Compound & System & Functional & Remark & Result \\
\hline
methylated amorphous SiO2 (a model of SiOCH), with 2.8 Si-CH3 and 1.4 OH per nm² & reaction O-[C3H9Si]* + Mn(iPr-amd)2 → O-Mn(iPr-amd)* + [C3H9Si]iPr-amd (Mn(iPr-amd)2 = bis(N,N'-diisopropylacetamidinato)manganese) at a full inhibitor layer of (dimethylamino)trimethylsilane (bound by SiMe3(NMe2) + H* → SiC3H9* + C2H7N; 0.7 per nm²), 1.45 nm² cell, gas at 10 Pa & transition-state theory on ωB97M-V//r2SCAN+rVV10 & not checked against measurements; one patch of a glass that a learned potential made; the slab may have a lower form; with estimated vibrations & log10 of the net rate per site in s⁻¹ at 150 °C, ignoring competing reactions -18.4; log10 of the net rate per site in s⁻¹ at 250 °C, ignoring competing reactions -16.2; log10 of the net rate per site in s⁻¹ at 350 °C, ignoring competing reactions -14.7 \\
hydroxylated hexagonal La2O3(0001), with 10.0 OH per nm² & reaction MoO2Cl2 → MoO2Cl* + Cl* at a full inhibitor layer of aniline (bound by aniline + OH* → C6H6N* + H2O; 3.3 per nm²), 1.20 nm² cell & rev-vdW-DF2//r2SCAN+rVV10 & not checked against measurements; other bonds change too; the slab has a lower form; the surface has many forms, and lower ones may exist & ΔE$_{rxn}$ (separated reactants → adsorbed products) -1.16 eV \\
bare Ru(0001) & reaction Hf(NMe2)4 → Hf(NMe2)3* + NMe2* (Hf(NMe2)4 = tetrakis(dimethylamido)hafnium) at a full inhibitor layer of diethyl disulfide (bound by Et2S2 → 2 C2H5S*; 2.5 per nm²), less one molecule per cell,, 1.57 nm² cell & r2SCAN+rVV10 & - & interatomic distance between the reacting hafnium and nitrogen atoms at the transition state 2.71 Å; interatomic distance between the reacting hafnium and ruthenium atoms at the transition state 3.16 Å; interatomic distance between the reacting nitrogen and ruthenium atoms at the transition state 2.49 Å \\
bare Mo(110) slab & reaction MoF6 → MoF6* (between the inhibitors) at a full inhibitor layer of butanal (bound by butanal → C4H7O* + ½ H2; 5.9 per nm²), less one molecule per cell,, in-plane cell area 1.54 nm² & optB88-vdW//r2SCAN+rVV10 & not checked against measurements; other bonds change too & ΔE$_{rxn}$ (separated reactants → adsorbed products) -2.60 eV \\